[PBEsol] Mg4RhAu in P4/mmm, keeping the Mg4RhCu lattice: electronic DOS in a window of about ±0.2 eV centered on the Fermi energy = 0.263 states/eV per atom, free-carrier plasma energy averaged over all directions = 5.628 eV, in-plane Drude plasma frequency = 5.859 eV, ħω_p,c = 5.136 eV, directionally averaged resistivity–mean free path product = 14.54 10⁻¹⁶ Ω m², in-plane ρλ product = 13.21 10⁻¹⁶ Ω m²
[GFN1-xTB (tight binding)] Ge2SiC in P-4m2, 3 GPa: electronic DOS in a window of about ±0.2 eV centered on the Fermi energy = 0.095 states/eV per atom